DFT results

1. Cu2MgGeSe4 (I-42m): r2SCAN+rVV10 magnetization M 0.00 Bohr magnetons per atom